DFT results

Formula; Symmetry; Method; Theoretical band gap [eV]
AgCuIn₂Sn₂S₈; Imm2, no. 44; r2SCAN; 0.8